{"compound": "Li₄TaBiNb₂O₁₂", "space_group": "#146", "system": "uniaxially strained by +1.5% along [0001]", "method": "r²SCAN+D3(BJ)", "reciprocal of the direction-averaged inverse hole effective mass [m0]": 2.126, "elastic strain energy [meV/atom]": 1.592, "stress along the uniaxial loading direction (positive for tension) [GPa]": 3.216}
{"compound": "ZnGeN2", "space_group": "Pna21", "system": "on the lattice of ZnSiN2", "method": "rev-vdW-DF2", "reciprocal of the direction-averaged inverse hole effective mass [m0]": 0.558}